Calculated properties

r2SCAN-D4//ωB97X-D3(BJ) run on gas-phase dissociative ionization e⁻ + Ti(vinyl)Cl3 → TiCl3 + C2H3⁺ + 2 e⁻ (remark: not checked against measurements) finished: reaction threshold energy from thermochemistry at 0 K = 11.37 eV